DFT results

## TiMn2 (space group P63/mmc, hexagonal)
PBEsol with the coupling to phonons results
Sommerfeld coefficient: 16.33 mJ/(mol K²)

## LaCoC (space group P42/mmc)
PBEsol with the coupling to phonons results
Sommerfeld coefficient: 5.93 mJ/(mol K²)